Calculated properties

GaAlNAs (space group P3m1), neutral Ga_N, 36-atom cell, from the pure elements by PBEsol → E_form 1.90 eV
Na3BiSe4 (space group I-43m), neutral Se-on-Bi antisite, 32-atom cell, from the pure elements by rSCAN (remark: doubtful: it includes the strain energy of another functional's geometry) → E_form 1.29 eV